Q: What does LAK on r2SCAN geometries give for a Ga atom (bonded to 5 O at 1.86 to 2.24 Å) in amorphous form of InGaZnO₄ (pristine, quenched model 6) (remark: such values missed their lab check; a learned potential made the glass)?
A: The quadrupole coupling C_Q of ⁷¹Ga is -22.2 MHz.